Computed values

An In atom (bonded to 6 O; 3.91 Å from the defect) at an O vacancy (charge +2; the missing O was bonded to 1 In and 4 Zn; nearest metals Zn at 2.0 Å, Zn at 2.0 Å, In at 2.3 Å, Zn at 2.8 Å and Zn at 2.9 Å) in amorphous indium zinc oxide with an atomic In:Zn ratio of 1:3 was studied in r²SCAN (remark: such values missed their lab check, which had only other elements; a learned potential made the glass), where its quadrupole coupling C_Q of ¹¹⁵In equals -90 MHz and its field-gradient asymmetry η equals 0.70.
Sc vacancy in ScAl (Pm-3m) was studied in r²SCAN, where its relaxation volume (108-site supercell) equals -10.5 Å³.